First-principles data

At the r²SCAN level, AcPd3 [R-3m] shows a calculated bandgap of 0.00 eV.
At the r2SCAN+rVV10 level, Zr5RuSn2 [#140] shows a mass density of 7.60 g/cm^3, a formation energy with respect to competing phases of 76 meV atom⁻¹, an atomisation energy per atom of 5.99 eV atom⁻¹ and a DOS at EF of 0.84 per eV per atom.
According to derived from G0W0@r2SCAN, Ba2La3P3H4 [#139] has a calculated electronic energy gap Eg in the G0W0 approximation of 0.32 eV.
According to r²SCAN, DyZrB4 [#191] has a maximum zone-center phonon frequency without the nonanalytic correction of 736 1/cm, a lowest optic-mode frequency ω_opt,min of 167 1/cm and an RMS phonon frequency of 462 1/cm.
At the r²SCAN level, HfTi2Os3 [#123] shows a 300 K resistivity of 8-nm-wide square nanowires calculated with the r²SCAN functional of 25.8 μΩ·cm.
According to r²SCAN, Sr2IrAl [P-6m2] has a mass density of 4.78 g/cm^3, an atomisation energy per atom of 4.05 eV atom⁻¹ and a DOS at EF of 0.628 per eV per atom.
According to HSE06 with spin-orbit coupling, Bi2InAlSe5 [#160] has a direct–fundamental bandgap difference ΔEg in HSE06 with SOC of 0.06 eV and a ΔE_valley (VBM, HSE06) of 0.000 meV.
According to r2SCAN with independent particles and r2SCAN's gap, LiB3 [#119] has an independent-particle electronic dielectric constant of 9.25 and a polarization-dependent absorption edge shift of 0.27 eV.